DFT results

We ran HSE06 hybrid DFT on orthorhombic La(CN₂)F in Cmcm and found that its net spin moment is 0.00 μB/atom.